formula	space group	case	method	remark	result
the reaction TiBr4* → TiBr3* + Br* on Si-terminated C54-TiSi2(111) precovered with 5.9 I per nm²	-	1.36 nm² cell	harmonic transition-state theory on optB88-vdW//rev-vdW-DF2	the same calculation in rev-vdW-DF2 missed its lab check on clean surfaces' barriers; the layer has a lower arrangement that the search missed; the layer rearranges into a higher form than its reference, and a lower one may exist; only an estimate, as no saddle converged; may be too fast, as any rise to the separated fragments isn't counted	log10 of the forward rate constant in s⁻¹ (200 °C) 9.0; log10 of the forward rate constant in s⁻¹ (300 °C) 9.5; log10 of the forward rate constant in s⁻¹ (400 °C) 9.9
amorphous In-Ga-Zn-O (In:Ga:Zn = 2:1:1)	-	Zn atom (bonded to 4 O; to 5 O without the defect; 3.64 Å from the defect) at an O vacancy holding one H (charge -1; as H on metal; the missing O was bonded to 1 In, 1 Ga and 1 Zn; nearest metals Zn at 1.5 Å, Ga at 1.8 Å, In at 2.0 Å, Ga at 2.7 Å and Zn at 3.5 Å)	r2SCAN	such values missed their lab check; a learned potential made the glass; the structure isn't a minimum in HSE06; it may ionize in a larger cell; metals trap two of the electrons, and in HSE06 such forms are almost never as stable as charge +1	quadrupole coupling C_Q of ⁶⁷Zn -25.0 MHz; field-gradient asymmetry η 0.35
amorphous In-Ga-Zn-O (In:Ga:Zn = 1:4:1)	-	12 Zn atoms, melt-quench model no. 8, without defects	r2SCAN	such values missed their lab check; a learned potential made the glass	mean size of the quadrupole coupling C_Q of ⁶⁷Zn (over all) 24.5 MHz; mean size of the quadrupole coupling C_Q of ⁶⁷Zn (over the 8 bonded to 4 O) 23.5 MHz; mean size of the quadrupole coupling C_Q of ⁶⁷Zn (over the 4 bonded to 5 O) 26.5 MHz
intermediate in the gas-phase exchange of ligands between WH$_3$(O)Cl and BH$_3$ to give WH$_4$(O) and BH$_2$Cl	-	S = 0, new bonds formed and old bonds not yet broken	r2SCAN-D4//ωB97X-D3(BJ)	not checked against measurements	enthalpy at 298 K relative to the separated reactants -104.3 kJ/mol
MgO	-	substitutional Ga on the Mg site neighboring substitutional N on the O site, charge -1, spin 1/2, about C4v symmetry, nucleus: O with 6 Mg at 2.08 to 2.14 Å, 4.91 Å from the atom with the most spin, mean of 4 alike	r2SCAN on HSE06 geometries	this charge is never the stable one	quadrupole coupling eQVzz/h of ¹⁷O 0.36 MHz; net spin on the atom (in its Voronoi cell) 0.002 electrons
bare monoclinic HfO2(-111)	-	C atom (bonded to 3 H and N; C-N 1.45 Å; one of 9 alike) of intact adsorbed Ta(NMe2)5, coverage 0.76 per nm²	HSE06 ΔSCF on r2SCAN+rVV10 geometries	its lab check passed, but had no case like this; partly dissociated, with a bond stretched by over 18%	core-level C 1s binding energy (from the vacuum level of the adsorbate-free surface, calibrated to one measured line) 290.82 eV
ordered Hf$_{0.5}$Zr$_{0.5}$O$_2$	No. 7	substitutional Sc on the Hf site neighboring an O vacancy, polar orthorhombic phase, Hf and Zr in alternate (001) planes, charge 0, spin 1/2, on the O site with 2 Hf and 1 Zr at a mean 2.11 Å, about C1 symmetry, nucleus: Zr with 6 O at 2.02 to 2.22 Å, with the most spin	DD-PBE0 on HSE06 geometries	the isotropic part lacks core polarization	axial ⁹¹Zr hyperfine coupling b (A∥ = a + 2b) -10.9 MHz
the aqueous cleavage of the Ti-O bond of Ti(OH)3-OTi(OH)3 (a cluster model of TiO2) by HBr	-	3 further explicit waters, etchant at 1 mol/L, its parts already together, a path on which the metal first binds the new group	B3LYP-D4/C-PCM	this method missed its lab check; rough, as its top isn't a saddle; the metal has fewer neighbors than in many solids, so may react far more easily than its film; the metal may hold too few waters; ωB97M-V's barriers on metals are below measured ones; forms with a further bridge, which can be much lower, were left out	Gibbs energy rise at 25 °C (between the two points that set ωB97M-V's barrier) 46.0 kJ/mol